Computed values

r2SCAN meta-GGA predicts that Ti5HgB8 (space group P-6m2) has a shear modulus of 156 GPa and a Young's modulus of elasticity of 376 GPa.